Simulation summary

formula  space group  case  theory  remark  formation energy [eV/atom]
NbWTeS3  -  sheet  PBE  doubtful: it includes the strain energy of another functional's geometry  -0.74
Lu2TaNbO8  I-4m2, tetragonal  -  MACE-MPA-0 (machine-learned potential)  -  -3.27
Ru3Ni  Pmmm, orthorhombic  -  PBE  doubtful: it includes the strain energy of another functional's geometry  0.15
Zr2TaNb2N5  Imm2  -  SevenNet-0 (machine-learned potential)  -  -1.25
TaMoAs2I2  Cm  -  rev-vdW-DF2  doubtful: it includes the strain energy of another functional's geometry  -0.19
GeSiO4  P21/c, monoclinic  -  PBE+D3(BJ)  doubtful: it includes the strain energy of another functional's geometry  -2.19
NiAuSn8  C222, orthorhombic  -  LDA  doubtful: it includes the strain energy of another functional's geometry  -0.07
CsYCdTe3  Cmcm, orthorhombic  -  RPBE  doubtful: it includes the strain energy of another functional's geometry  -1.12